Simulation summary

When SrBi2O3(TeO3) in R3 is calculated with r²SCAN, the Pugh ratio (K/G) is 1.87, the longitudinal sound velocity is 2.78 km s⁻¹, the vt is 1.55 km s⁻¹, the mean sound speed is 1.73 km s⁻¹, the Debye temperature is 198 K and the minimum phonon thermal conductivity is 0.49 W/m·K.